## gas-phase ion-pair formation e⁻ + InMe(NH2)2 → InMe(NH2)⁺ + NH2⁻ + e⁻
PBE0-D3(BJ)//ωB97X-D3(BJ) results
remark: not checked against measurements
thermodynamic threshold energy at 0 K: 8.68 eV

## hcp Ru(0001) interlayer of 2 atomic planes between fcc Rh(111) leads, listed from the bottom up, strained by up to 0.4%, close-packed rows parallel, the two leads aligned
PBEsol + Landauer transport results
remark: the same calculation in r2SCAN missed its lab check on sharp joins of pure metals; an idealized interface
area-specific resistance: 0.344 fΩ m²
mean electron reflection probability: 43.2 %
Landauer conductance per unit cross-sectional area: 1.253 ×10¹⁵ S/m²

## gas-phase reaction GaCl3(CO) → GaCl3 + CO
a collision-limit estimate on r2SCAN-D4//PBE0-D3(BJ) results
remark: not checked against measurements
maximum possible log10 k∞ at 200 °C, k∞ in s⁻¹: 13.0

## dangling bond of N3≡Ga• type near the Si3N4 interface with both polar faces of GaN, 0.6 Å into the GaN from interface 1, the Ga face, (0001), of GaN against Si3N4, total charge 0, reaction: Ga-H + H′2 → Ga-H′ + HH′
RPBE results
remark: one path at one site in one model; the H2 is bound to the site; not checked against measurements
E(initial) w.r.t. isolated passivated site (q = 0) + gas-phase H2: 1.17 eV
energy of the transition state with respect to a lone neutral passivated site and a free H2 molecule: 1.95 eV

## Pca2_1 Hf0.5Zr0.5O2:Mo with 12.5% Mo and 6.25% charge-compensating vacancies, both on the cation sublattice, stress-free, one quasi-random Zr14Hf12Mo4O64 cell
r2SCAN+rVV10 results
effective number of nearest neighbors of Mo: 5.2
mean bond length of molybdenum atoms: 1.881 Å
effective number of nearest neighbors of Hf: 6.2
mean bond length of hafnium atoms: 2.109 Å
effective number of nearest neighbors of Zr: 6.1
mean bond length of zirconium atoms: 2.116 Å

## β-Ga2O3 (C2/m), S on O's site, threefold (two octahedral Ga neighbors) O site, neutral, 1e20 defects/cm³
r2SCAN + T-matrix and Boltzmann transport results
remark: this method missed its lab check; the longest shear waves are probably too slow
mode-averaged phonon-defect scattering rate at ν = 1 THz: 0.068 ns⁻¹

## AlCl3 adsorbed on the hydroxylated (1-102) surface of α-Al2O3 carrying 4.1 terminal and 4.1 bridging OH per nm², coverage 0.82 per nm², intact
r2SCAN+rVV10 results
remark: partly dissociated, with a bond stretched by over 18%; a bond of the surface opens
minimum Cl-Al distance between adsorbate Cl and surface Al: 2.35 Å
minimum Al-O distance between adsorbate Al and surface O: 1.84 Å
shortest H···Cl hydrogen-bond distance (surface O-H donor): 2.22 Å
largest Δd(Al-Cl) on adsorption: 0.433 Å

## the aqueous cleavage of the Si-O bond of Si(CH3)2(OH)-OH (a cluster model of a low-k organosilicate) by HF, 3 further explicit waters, etchant at 1 mol/L, associative path
r2SCAN-D4/SMD//B3LYP-D4 results
remark: this method missed its lab check
ΔG(separated reactants → reactant complex) at 25 °C: 14.3 kJ mol⁻¹
free energy of activation from the separated reactants to the first transition state at 25 °C (Si–F bond formation with 3 hydrogen transfers): 77.3 kJ mol⁻¹
relative Gibbs energy of the intermediate adduct (25 °C, separated reactants taken as zero): 75.9 kJ mol⁻¹
relative Gibbs energy of the post-reaction complex (25 °C, separated reactants as zero): -7.0 kJ mol⁻¹